Simulation summary

| crystal | space group | method | remark | mixing energy relative to Pd and Ir in the Fm-3m structure [meV atom⁻¹] |
|---|---|---|---|---|
| Ir3Pd | #221 | LDA (VWN) | doubtful: it includes the strain energy of another functional's geometry | 170.7 |